1. 2H-MoS₂ (space group P6₃/mmc), tin substitutional on molybdenum: r2SCAN+rVV10 QTAIM charge of the Sn atom with the defect in the -1 charge state 1.62 e, QTAIM charge of the Sn atom with the defect in the -2 charge state 1.64 e